When the etch step (*O)SiF3 + H(g) → *O• + SiHF3(g) (H• breaking the last Si-O back bond, from the Si side; once the site has reacted with 1 HF) on α-quartz SiO2(0001) with 9.7 F per nm² (1.44 nm² cell) is calculated with transition-state theory on RPBE//r2SCAN+rVV10 (remark: r2SCAN+rVV10 missed its lab check on barriers; a lower path may exist; semilocal DFT tends to lower or remove radicals' barriers), the log10 of the elementary-step rate per free surface site in s⁻¹ from the gas at p = 1 Torr and T = 25 °C is -28.6, the log10 of the elementary-step rate per free surface site in s⁻¹ from the gas at p = 1 Torr and T = 250 °C is -14.1 and the log10 of the elementary-step rate per free surface site in s⁻¹ from the gas at p = 1 Torr and T = 600 °C is -6.4.
When the reaction PH3(g) + Cl* → PH2* + HCl(g) (exchange with a surface group; the two bonds swap partners) at a surface Ge atom on Cl-covered Ge(001)-2×1 (2.56 nm² cell) is calculated with transition-state theory on RPBE//r2SCAN+rVV10 (remark: not checked against measurements), the common logarithm of the barrier-crossing frequency per free site, in s⁻¹, from the gas at 1 Torr and 300 °C is -8.9, the common logarithm of the barrier-crossing frequency per free site, in s⁻¹, from the gas at 1 Torr and 400 °C is -7.2 and the common logarithm of the barrier-crossing frequency per free site, in s⁻¹, from the gas at 1 Torr and 500 °C is -5.9.